| Crystal | Space group | Functional | Formation enthalpy [eV atom⁻¹] |
|---|---|---|---|
| C₄H₆N₂S₃ | P2₁/c | PET-MAD-S 1.6+D3(BJ) (machine-learned potential) | -0.01 |